GGA-PBEsol gives Ba2Zn3Al [Cm] a lattice parameter a of 11.07 angstrom, a lattice parameter b of 4.713 angstrom, a length of lattice vector c of 8.024 angstrom, a density of 5.404 g/cm^3, a mean nearest-neighbor separation of 2.861 angstrom and a β (conventional cell) of 133.0 °.
r²SCAN+D4 gives Rb2TeO2F4 [C2/m] (remark: doubtful) a direction-averaged hole mass m$_h$ (harmonic mean) of 4.363 m₀.
r²SCAN+SOC gives WRuN [C2/m] a heat of formation of 0.06 eV atom⁻¹.
r²SCAN predicts that HfTi$_2$Pt$_4$Bi$_4$ [I-42m] (remark: without LO-TO splitting) has a highest phonon wavenumber at q = 0 (without LO–TO splitting) of 229 cm⁻¹.
HSE gives Mg$_4$BiAsN$_6$ [Cm] a calculated bandgap of 2.43 eV.
r²SCAN+D3(BJ) gives antimonselite (antimony selenide) (-3% biaxial strain in the (010) plane) a mean in-plane normal stress in the tension-positive convention of -1.561 GPa.
r²SCAN predicts that NbPt4 [I4/m] has a N(E) within ~0.2 eV of E$_F$ of 0.970 states/eV per atom.
DFT-LDA gives NbMoW$_{10}$ [P-1] a calculated bandgap of 0.00 eV.
HSE06+BSE predicts that aluminum vanadate [F-43m] has a binding energy of the lowest Q = 0 exciton of 2.844 eV and an optical gap (lowest bright exciton) of 2.807 eV.
AM05 gives TiCoCuIn [F-43m] a N(E) within ~0.2 eV of E$_F$ of 0.962 states/eV per atom and an average Fermi velocity of 2.350 10⁵ m/s.
WC predicts that BaSr$_3$Ga$_4$Si$_4$ [P-6m2] (remark: doubtful: it includes the strain energy of another functional's geometry) has an enthalpy of mixing ΔH$_{mix}$ from the P-6m2 end members SrGaSi and BaGaSi of 5.025 meV per atom.
DFT-LDA gives BaWSe$_4$ [I4$_1$/a] a calculated lowest direct bandgap of 0.866 eV.
GGA-PBEsol gives IrAsTe [Pca21] a polycrystalline shear wave velocity of 2.940 km/s and a Debye temperature (elastic) of 360.4 K.
r²SCAN predicts that TiSi$_4$TaC$_6$ [P3m1] has a heat of formation of -0.19 eV atom⁻¹.
SCAN gives BeZnTe$_2$ [I-42d] (remark: doubtful: it includes the strain energy of another functional's geometry) a heat of formation of -0.46 eV atom⁻¹.
rMS-RPBEl predicts that LuGeS [P4/nmm] has a N(E) within ~0.2 eV of E$_F$ of 0.283 states/eV per atom.